Compound  Space group  Case  Method  Surface energy γ [J m-2]
(110) cubic CsPaO3 surface  Pm-3m  -  r²SCAN  0.87
(131) orthorhombic NbMoB surface  Cmcm  -  GGA-PBEsol  3.37
CsNaTiO3  Cmcm  (010) surface  r²SCAN  0.51
BiMg2O2(PO4)  Cmcm  (221) surface  r2SCAN+rVV10  1.02